Cs2CoSeSF [No. 156] by HSE → mixing energy relative to Cs2CoS2F and Cs2CoSe2F in the P-3m1 structure 2.658 meV per atom
NbNi2Sn [Fm-3m], (110) surface, 8.7 Å film by DFT-LDA (remark: doubtful: it includes the strain energy of another functional's geometry) → surface energy γ 1.7 J/m^2
RbCo2Se2 [I4/mmm] by HSE12s (remark: doubtful) → mean atomic volume 24 Å^3/atom
V4CoRu3 [Im-3m] by r²SCAN → magnetic moment per atom 0.5 μB/atom
Co2Cu5 [I4/mmm], (101) surface, 10.0 Å film by r2SCAN+rVV10 → electron work function 4.5 eV
SnGeIn4Se8 [No. 160], V_Se^{×} defect (next to 1 Ge, 2 In and 1 Sn), 28-atom simulation cell by GGA-PBEsol → density of states within about 0.4 eV of the Fermi energy 0.260 states/eV per atom
ScAlSe3 [Cmc21] by rev-vdW-DF2 → ΔHf -1.2 eV atom⁻¹
Y4RuIr [No. 15], Au_Ir defect, 1/4 substitution by r²SCAN → density of states within about 0.4 eV of the Fermi energy 0.821 states/eV per atom